| crystal | system | functional | final number of nitrogen vacancies (V_N) | final number of silicon vacancies (V_Si) | final N_int + N_off-site + N_antisite | number of same-species replacements | final displacement of the primary knock-on atom [Å] |
|---|---|---|---|---|---|---|---|
| Si3N4 (trisilicon tetranitride) | N PKA, β phase of Si3N4, site on a 3-fold axis coordinated by 3 Si, 182 atoms, T = 0 K, one 14.3 eV knock-on event directed about 3° from [-1010] and at 50° to a bond vector from the site, aimed 1.3 Å wide of the Si atom 1.1 Å ahead | r2SCAN molecular dynamics | 0.00 | 0.00 | 1 | 0.00 | 1.4 |